Calculated properties

## LaGaO2 in P21/m, No. 11
DFT (r2SCAN) results
density: 5.65 g/cm³
energy above competing phases: 164 meV/atom
cohesive energy: 5.73 eV/atom
states at Fermi level: 0.03 per eV per atom

## GeSe in Pmn21
optB86b-vdW results
density: 5.39 g/cm³
energy above competing phases: 22 meV/atom
experiment: GeSe (orthorhombic, Pnma): density 5.52 g/cm³

## Ni2IrO4 in Immm, No. 71
r²SCAN+U results
density: 8.26 g/cm³
energy above competing phases: 154 meV/atom

## HfRuB2 in Pnma
DFT (r2SCAN) results
density: 11.13 g/cm³
energy above competing phases: 45 meV/atom
cohesive energy: 7.04 eV/atom
states at Fermi level: 0.18 per eV per atom